Computed values

r2SCAN+SOC gives SrLaCu2Sb2 [P-3m1] a near-Fermi-level density of states (DOS, window half-width ≈ 0.2 eV) of 0.344 states/eV per atom.
SOGGA predicts that NbAu4(101) [I4/mmm, no. 139] (thickness t = 11.4 Å) has a near-Fermi-level density of states (DOS, window half-width ≈ 0.2 eV) of 0.600 states/eV per atom.
r2SCAN predicts that the (100) surface of IrPdGe2 [Pmn21] (3.6 Å film) has a near-Fermi-level density of states (DOS, window half-width ≈ 0.2 eV) of 0.589 states/eV per atom.
mBEEF gives Ti2Ga(001) [Cmcm, no. 63] (thickness t = 4.5 Å) a near-Fermi-level density of states (DOS, window half-width ≈ 0.2 eV) of 1.620 states/eV per atom.
PBEsol predicts that Zr2Ta2MoC5(010) [Imm2, no. 44] (thickness t = 4.5 Å) (remark: doubtful) has a near-Fermi-level density of states (DOS, window half-width ≈ 0.2 eV) of 0.362 states/eV per atom.
HSE12 gives a (110)-oriented film of YbIr (ca. 12 Å thick, outermost iridium exchanged for palladium) a near-Fermi-level density of states (DOS, window half-width ≈ 0.2 eV) of 0.305 states/eV per atom.
HSE06 predicts that YZn2Ge2(110) [Cmcm, no. 63] (thickness t = 7.8 Å) has a near-Fermi-level density of states (DOS, window half-width ≈ 0.2 eV) of 0.320 states/eV per atom.
r2SCAN predicts that a (010)-oriented film of Nb3Pd (roughly 9 Å in thickness, corresponding to a {110} face of the cubic parent) has a near-Fermi-level density of states (DOS, window half-width ≈ 0.2 eV) of 0.992 states/eV per atom.
r2SCAN predicts that VIr8(100) [I4/mmm, no. 139] (thickness t = 8.1 Å) has a near-Fermi-level density of states (DOS, window half-width ≈ 0.2 eV) of 0.967 states/eV per atom.
HSE06 gives Sr2AgGa(110) [P4/mmm, no. 123] (thickness t = 5.4 Å) (remark: doubtful) a near-Fermi-level density of states (DOS, window half-width ≈ 0.2 eV) of 0.296 states/eV per atom.
HSE06 gives a (110)-oriented film of ScAuZnAl (ca. 9 Å thick, outermost zinc exchanged for lithium) a near-Fermi-level density of states (DOS, window half-width ≈ 0.2 eV) of 0.433 states/eV per atom.
r2SCAN+SOC gives the (100) surface of Au3SnSb2 [I4/mmm] (8.0 Å film) (remark: doubtful) a near-Fermi-level density of states (DOS, window half-width ≈ 0.2 eV) of 0.439 states/eV per atom.